crystal, space group, case, functional, volume [Å³ per atom]
Sc3Pd2Zn, P4/mmm, -, DFT (PBEsol), 17.6
RaAl2Br6, R3, -, rVV10, 36.1
CsRbBr2F2, I4mm, under 3 GPa, optPBE-vdW, 26.5
B3 BeTe, -, ε_biax = -1.2% in the (110) plane, r2SCAN meta-GGA, 22.3